Calculated properties

Calculations on HgMgS<sub>2</sub> (space group P3m1, trigonal) (ε_[1-100] = +1.5%, uniaxial) with DFT (r2SCAN) yield a strain energy E<sub>s</sub> of 0.838 meV per atom and an axial stress under uniaxial loading (tensile positive) of 0.744 GPa.